Computed values

With DFT (r2SCAN), we obtain for the Ta adatom on CuAl$_2$-structured Ta$_2$Si(211) with Si termination (surface atoms repositioned to the most stable arrangement identified in the cell of the ideal termination) (remark: not checked against measurements; may include the magnetism of the slab's underside; uses lower magnetic states in which it wasn't relaxed; this form of the face wouldn't be stable in equilibrium) a Vineyard hopping prefactor ν, [$\bar{1}$11] direction of 2.6 THz and a size of the imaginary frequency along the reaction coordinate at the transition state, migration along [$\bar{1}$11] of 1.9 THz.